| compound | case | functional | remark | log10 k$_{fwd}$ (k$_{fwd}$ in s⁻¹, adsorbed reactant) at 250 °C |
|---|---|---|---|---|
| amorphous HfO$_2$ with 6.7 OH per 100 Å² of surface | reaction O-H* + Hf(NMe2)4 → O-Hf(NMe2)3* + HNMe2 (Hf(NMe2)4 = tetrakis(dimethylamido)hafnium) at a full inhibitor layer of hexanethiol (bound by HexSH + OH* → C6H13S* + H2O; 4.2 per nm²), less one molecule per cell,, 10 Pa gas pressure, 1.19 nm² cell | transition-state theory on r²SCAN+rVV10 | not checked against measurements; from a constrained structure, not a true saddle; one patch of a glass that a learned potential made; the top may be a constrained point on the way into the layer; with estimated vibrations | -4.9 |